MoReS4 [Pm], sheet, 2L
functional: r²SCAN+D3(BJ)-ATM
DOS within ~0.2 eV of E_F: 0.511 states/eV per atom

titanium monosilicide, (001) film, thickness: approx. 10 Å
functional: LDA
DOS within ~0.2 eV of E_F: 0.864 states/eV per atom

ZrGa3 [I4/mmm]
functional: PBEsol
DOS within ~0.2 eV of E_F: 0.285 states/eV per atom
Fermi velocity averaged over the Fermi surface: 7.315 10⁵ m/s

Sn2CGe [P63mc], (10-10) face, 16.9-Å-thick slab
functional: PBEsol
DOS within ~0.2 eV of E_F: 0.411 states/eV per atom

Zr2Zn [I4/mmm]
functional: LDA
DOS within ~0.2 eV of E_F: 1.105 states/eV per atom
Fermi velocity averaged over the Fermi surface: 3.192 10⁵ m/s

ZrTiN2 [Pmmn], (001) surface, 12.4 Å film
functional: PBE
DOS within ~0.2 eV of E_F: 0.474 states/eV per atom

CuSi2P3 [P3m1]
functional: LDA
DOS within ~0.2 eV of E_F: 0.343 states/eV per atom

titanium disulfide [P-3m1], sheet, 3L
functional: LDA
remark: doubtful
DOS within ~0.2 eV of E_F: 0.175 states/eV per atom

Zr2PtZn [P4mm], (110) face, 9.5-Å-thick slab
functional: PBEsol
DOS within ~0.2 eV of E_F: 0.693 states/eV per atom

TaW [Cmmm], (010) surface, 4.6 Å film
functional: WC
DOS within ~0.2 eV of E_F: 1.302 states/eV per atom

Fe3NiB2 [Fmm2], (110) face, 3.5-Å-thick slab
functional: LDA
DOS within ~0.2 eV of E_F: 0.724 states/eV per atom
spin polarisation in the vicinity of the Fermi level: -25.96 %
largest atomic spin magnetic moment: 2.249 Bohr magnetons

PdSn4 [Ccce]
functional: r2SCAN
DOS within ~0.2 eV of E_F: 0.327 states/eV per atom

GaSbTe3 [R3m], sheet, 3L
functional: PBE+D3(BJ)
remark: doubtful
DOS within ~0.2 eV of E_F: 0.328 states/eV per atom

NbWSi4 [Cmmm], (010) face, 4.0-Å-thick slab
functional: r²SCAN+rVV10
DOS within ~0.2 eV of E_F: 0.962 states/eV per atom

fcc ruthenium, (111) face, 13.0-Å-thick slab
functional: WC
DOS within ~0.2 eV of E_F: 1.259 states/eV per atom

FeNiB2 [Pmn21], (010) face, 15.2-Å-thick slab
functional: PBE
remark: doubtful
DOS within ~0.2 eV of E_F: 0.521 states/eV per atom

LaPd2In [P63/mmc], (10-10) face, 8.0-Å-thick slab
functional: r2SCAN
DOS within ~0.2 eV of E_F: 0.607 states/eV per atom

ReSTe [R3m]
functional: PBE+D3(BJ)
DOS within ~0.2 eV of E_F: 0.751 states/eV per atom
Fermi velocity averaged over the Fermi surface: 3.196 10⁵ m/s

RhPd2 [P-3m1], (0001) face, 20.2-Å-thick slab
functional: PBE
DOS within ~0.2 eV of E_F: 2.073 states/eV per atom

Li3Mg2 [C2/m], (100) surface, 14.4 Å film
functional: PBE+D3(BJ)
remark: doubtful
DOS within ~0.2 eV of E_F: 0.475 states/eV per atom

ThCu2Ge2 [I4/mmm]
functional: r2SCAN
DOS within ~0.2 eV of E_F: 0.310 states/eV per atom

PtAl, (001) film, about 7 Å thick
functional: r2SCAN
DOS within ~0.2 eV of E_F: 0.292 states/eV per atom

WMo [Cmmm], (100) face, 7.9-Å-thick slab
functional: PBEsol
DOS within ~0.2 eV of E_F: 1.297 states/eV per atom

C54-titanium disilicide, (001) face, 6.4-Å-thick slab
functional: PBE
DOS within ~0.2 eV of E_F: 0.878 states/eV per atom

rock salt indium nitride [Fm-3m], (001) face, 14.0-Å-thick slab
functional: PBEsol
remark: doubtful
DOS within ~0.2 eV of E_F: 0.061 states/eV per atom

bcc niobium, (110) face, 14.0-Å-thick slab
functional: PW91
DOS within ~0.2 eV of E_F: 1.422 states/eV per atom

ZrTa2C3 [Pmmn], (010) surface, 9.1 Å film
functional: rev-vdW-DF2
DOS within ~0.2 eV of E_F: 0.220 states/eV per atom

PdTaNbS6 [Cm], sheet, layer number N = 1
functional: PBE+D3(BJ)
DOS within ~0.2 eV of E_F: 0.164 states/eV per atom

dititanium oxide, (10-10) film, thickness ≈ 10 Å, Ge substituted for the outermost Ti
functional: PBEsol+U
DOS within ~0.2 eV of E_F: 0.495 states/eV per atom

B20 MnSi [P213], (001) surface, 8.9 Å film
functional: LDA
DOS within ~0.2 eV of E_F: 0.655 states/eV per atom
spin polarisation in the vicinity of the Fermi level: -29.64 %
largest atomic spin magnetic moment: 2.768 Bohr magnetons

scandium monoselenide, (001) film, thickness ≈ 8 Å, In substituted for the outermost Sc
functional: PBEsol
DOS within ~0.2 eV of E_F: 0.799 states/eV per atom

nickel [Fm-3m], (111) face, 10.2-Å-thick slab
functional: LDA (VWN)
DOS within ~0.2 eV of E_F: 1.881 states/eV per atom
spin polarisation in the vicinity of the Fermi level: -80.94 %
largest atomic spin magnetic moment: 0.683 Bohr magnetons